Simulation summary

According to PBEsol, a neutral P-on-Mo antisite in MoP (P3m1) (under +2.4% of biaxial strain in the (0001) plane, 36-atom cell, P-rich) has a defect formation energy of 2.14 eV.
According to PET-OMat-S (machine-learned potential), a neutral C vacancy in Nb2VCN2 (I4/mmm) (30-atom cell, from the pure elements) has a defect formation energy of 0.10 eV.